[GGA-PBEsol] chalcopyrite copper indium telluride: formation energy = -0.2 eV per atom [experiment: formation enthalpy -107.1 kJ/mol, or -0.2775 eV/atom]
[PET-OMat-S (machine-learned potential)] Nb5Mo4Co (P4/mmm, tetragonal): formation energy = -0.1 eV per atom
[MACE-MPA-0 (machine-learned potential)] Hf2Sn3Se10 (C2/m, monoclinic), freestanding sheet, 1-layer (remark: doubtful: it includes the strain energy of another functional's geometry): formation energy = -0.7 eV per atom
[MACE-MPA-0 (machine-learned potential)] Ni7PdCu2Ag2 (P1, triclinic): formation energy = 0.2 eV per atom
[r²SCAN] Sc8Te7Se5 (Pm, monoclinic): formation energy = -1.5 eV per atom
[r2SCAN+D3(BJ)] InSbTe3 (P2/m): formation energy = -0.3 eV per atom
[MACE-MPA-0+D3(BJ) (machine-learned potential)] Zr4O4TeS3 (I4mm, tetragonal): formation energy = -2.5 eV per atom
[LDA] PtPdNi2Si2Ge2 (Pm, monoclinic) (remark: doubtful: it includes the strain energy of another functional's geometry): formation energy = -0.5 eV per atom
[LDA] Co2Cu2Ag3Al (P4mm, tetragonal) (remark: doubtful: it includes the strain energy of another functional's geometry): formation energy = 0.1 eV per atom
[GGA-PBEsol] CrGeO4 (I41md, tetragonal): formation energy = -1.8 eV per atom
[GGA-PBEsol] Fe13Si2 (C2/m, monoclinic): formation energy = -0.2 eV per atom
[SCAN] Zr2TiPd4Sb4 (I-42m) (remark: doubtful: it includes the strain energy of another functional's geometry): formation energy = -0.9 eV per atom
[GGA-PBEsol] ScGa2AlO6 (C2/c, monoclinic): formation energy = -2.6 eV per atom
[MACE-MPA-0 (machine-learned potential)] barite (barium sulfate): formation energy = -2.4 eV per atom [experiment: formation enthalpy -1473.2 kJ/mol (298 K)]
[HSE] AuCoO2 (R-3m, rhombohedral) (remark: doubtful: it includes the strain energy of another functional's geometry): formation energy = -0.9 eV per atom
[GGA-PBEsol] W4Mo4CoNi (P1, triclinic): formation energy = 0.2 eV per atom
[OFR2] plutonium ditelluride (P4/nmm, tetragonal) (remark: doubtful: it includes the strain energy of another functional's geometry): formation energy = -1.1 eV per atom
[r2SCAN+D3(BJ)] VPtSSe3 (Cm, monoclinic), freestanding sheet, 1-layer: formation energy = -0.5 eV per atom
[r2SCAN+D3(BJ)-ATM] SnTaO3 (C2, monoclinic): formation energy = -2.4 eV per atom
[HSE] MnCu4S5 (I-4) (remark: doubtful: it includes the strain energy of another functional's geometry): formation energy = -0.2 eV per atom
[SevenNet-l3i5 (machine-learned potential)] YLuHf4C3N3 (P2/m, monoclinic): formation energy = -1.3 eV per atom
[PET-OMat-S (machine-learned potential)] K4CdP2 (R-3m, rhombohedral): formation energy = -0.4 eV per atom
[r²SCAN] Pb6STe5 (C2/m, monoclinic): formation energy = -0.5 eV per atom
[r2SCAN+rVV10] WSnS2Se2 (Cm, monoclinic): formation energy = -0.3 eV per atom
[rev-vdW-DF2] FeAlGe (P4/nmm, tetragonal) (remark: doubtful: it includes the strain energy of another functional's geometry): formation energy = -0.3 eV per atom
[r2SCAN+SOC] MgScPd5Pt (I212121, orthorhombic) (remark: doubtful: it includes the strain energy of another functional's geometry): formation energy = -0.7 eV per atom
[SOGGA] Lu2Cu2Co2AsP3 (C2) (remark: doubtful: it includes the strain energy of another functional's geometry): formation energy = -0.8 eV per atom
[HSE06+D3(BJ)] Ti2Br4ICl (Pm, monoclinic) (remark: doubtful: it includes the strain energy of another functional's geometry): formation energy = -1.6 eV per atom
[LDA] iron(II) fluoride (C2/m, monoclinic) (remark: not the ground state; doubtful: it includes the strain energy of another functional's geometry): formation energy = -1.9 eV per atom [experiment: FeF2 (P42/mnm): formation enthalpy -711.3 kJ/mol, or -2.457 eV/atom (298 K)]
[r2SCAN+D3(BJ)] In2Ga2Se5Te (Cm, monoclinic), freestanding sheet, 1-layer: formation energy = -0.5 eV per atom
[GGA-PBEsol] dititanium carbide (Pnma, orthorhombic): formation energy = -0.7 eV per atom
[HSE] germylrubidium (P21/m, monoclinic): formation energy = -0.1 eV per atom